First-principles data

clean Co(0001) surface, surface Co atom (bonded to 9 Co, and to O of the adsorbate; 0.1 Å above the adsorbate-free surface's top heavy atom) beside intact adsorbed H2O2, coverage = 1.19/nm2 by r2SCAN on r2SCAN+rVV10 geometries (remark: at best metastable, as a reacted form is lower) -> ground-state Bader charge of Co 0.15 e, net Bader charge of the core-ionized cobalt atom, core-hole charge included 0.03 e, Co atomic spin moment (ground state) 1.85 Bohr magnetons, m_spin at the Co site (core hole present) 0.56 Bohr magnetons